Computed values

## Heusler Au₂InZr (Fm3̄m)
linear response in PBEsol results
λe-ph: 0.50